Calculated properties

## TiNi4Pt3 (space group I4/mmm)
r2SCAN results
⟨q_Bader⟩(Ti): 1.54 e
⟨q_Bader⟩(Ni): 0.08 e
⟨q_Bader⟩(Pt): -0.62 e

## Ti5Sn3B (space group P6_3/mcm, No. 193)
r2SCAN results
⟨q_Bader⟩(Ti): 1.19 e
⟨q_Bader⟩(Sn): -1.41 e
⟨q_Bader⟩(B): -1.70 e

## Nd4Cu2O7 (space group C2/m)
r2SCAN results
⟨q_Bader⟩(Nd): 2.15 e
⟨q_Bader⟩(Cu): 0.53 e
⟨q_Bader⟩(O): -1.38 e

## Ca7Mg (space group Fm-3m, No. 225)
r2SCAN results
⟨q_Bader⟩(Mg): -1.72 e

## Ti6FeCo (space group Amm2, No. 38)
r2SCAN results
⟨q_Bader⟩(Ti): 0.70 e
⟨q_Bader⟩(Fe): -2.11 e
⟨q_Bader⟩(Co): -2.10 e

## CeAm2TaO6 (space group P21/c)
r2SCAN+U results
⟨q_Bader⟩(Ce): 2.01 e
⟨q_Bader⟩(Am): 1.63 e
⟨q_Bader⟩(Ta): 2.94 e
⟨q_Bader⟩(O): -1.37 e

## NdAlH6 (space group R-3m, No. 166)
r2SCAN results
⟨q_Bader⟩(Nd): 1.95 e
⟨q_Bader⟩(Al): 2.36 e
⟨q_Bader⟩(H): -0.72 e

## Rb2NaNiBr6 (space group R-3m)
r2SCAN+U+rVV10 results
⟨q_Bader⟩(Rb): 0.87 e
⟨q_Bader⟩(Na): 0.86 e
⟨q_Bader⟩(Ni): 1.03 e
⟨q_Bader⟩(Br): -0.60 e